Calculated properties

At the DFT (r2SCAN) level, the B_Si–Al_Si complex in disilicon dinitride oxide (Si2N2O) (Cmc2_1) (charge-state-specific ground-state geometry) (remark: not checked against measurements) shows a relaxation volume (charge -1, Fermi level at the valence band top) of 0.1 Å³ and a relaxation volume (charge -1, Fermi level at the conduction band bottom) of -10.6 Å³. At the rev-vdW-DF2//r²SCAN+rVV10 level, the etch reaction SnF4(s) + 2 C2H6(g) → SnF2(C2H5)2(g) + 2 HF(g) of solid SnF4 (I4/mmm) (remark: only r2SCAN+rVV10 has a lab check's verdict) shows an overall reaction energy per atom removed of 2.36 eV. At the scalar-relativistic CCSD(T) level, an isolated pair of neutral La and Re atoms (lowest electronic state found, relative to the separate atoms) (remark: not checked against measurements; lacks spin-orbit coupling, which matters here; less sure, as one determinant describes the pair poorly) shows an interaction energy (2.2 Å apart) of -2.648 eV. At the DFT (r2SCAN) level, the Si_Ga–Mg_Ga complex in hexagonal gallium mononitride (charge 0, C1 symmetry, local vibrational mode: the 3rd highest of 9, mainly a stretch of N-Si) (remark: may lie within the host's longitudinal optical band) shows an isotope shift of the harmonic wavenumber (³⁰Si in place of ²⁸Si at the defect's Si) of -4.5 cm-1 and an isotope shift of the harmonic wavenumber (¹⁵N in place of ¹⁴N at an N 1.79 Å from the defect's Si) of -13.9 cm-1. According to TASK on r²SCAN geometries, GaSb (F-43m) at a substitutional Mg doping level of 2.7×10²⁰ cm⁻³ (Ga-site dopant fraction x = 1.56%) (ordered neutral dopants, r2SCAN+rVV10 lattice parameters of the pristine host, spin-orbit coupling neglected) (remark: the same calculation in HSE06 missed its lab check) has a calculated change in the band gap (undoped host with as many holes in jellium) of 0.000 eV, a rise of the absorption edge (undoped host with as many holes in jellium) of 0.321 eV, an optical effective mass (undoped host with as many holes in jellium) of 0.293 m_e and a unscreened plasma energy (undoped host with as many holes in jellium) of 1.14 eV. According to rev-vdW-DF2, the reaction Rh(acac)(cod)* + O* → Rh(acac)* + cyclo[CH(O)CH2CH2CHCHCH2CH2CH]* on Rh(111) precovered with 7.6 O per nm² (1.57 nm² cell, acac: acetylacetonate, cod: 1,5-cyclooctadiene) (remark: the layer has a lower arrangement that the search missed; the barrier may be too high, as the path starts above the reactants' lowest state; the layer rearranges into a higher form than its reference, and a lower one may exist; the search may have missed a lower arrangement of the layer; the barrier may be too low, as DFT didn't follow the whole path; DFT didn't follow the whole path) has a Rh-C distance in the transition state (breaking bond) of 2.15 Å, a C-O distance in the transition state (forming bond) of 2.12 Å, a magnitude of the transition state's imaginary frequency (rigid slab) of 354 cm-1, a net Bader charge on the adsorbate in the transition state of -0.17 e and a zero-point correction to the forward barrier of -0.10 eV. At the r²SCAN ΔSCF level, La on Hf's site next to P on Si's site in HfSiO4 (I41/amd) (charge -2, atom: O with 1 P at 1.57 Å, 1 Hf at 2.22 Å and 1 La at 2.34 Å, 1.5 Å from the defect) (remark: such values missed their lab check) shows a core-level O 1s binding-energy shift (relative to the perfect crystal) of -0.56 eV, an initial-state part of the O 1s shift (relative to the perfect crystal) of -0.47 eV and a final-state (screening) part of the O 1s shift (relative to the perfect crystal) of -0.09 eV. According to LC-ωPBE-D3(BJ)/SMD//B3LYP-D4, the aqueous cleavage of the Si-O bond of SiF3-OAl(OH)2(H2O) (a cluster model of a silicate of Al) by F⁻ (3 further explicit waters, etchant at 1 mol/L, associative path) (remark: this method missed its lab check; the change with temperature is unreliable; the metal has fewer neighbors than in many solids, so may react far more easily than its film; the metal may hold too few waters; forms with a further bridge, which can be much lower, were left out) has a log10 of the Eyring rate per bond in s⁻¹ (80 °C, 1 mol/L of etchant) of 7.8.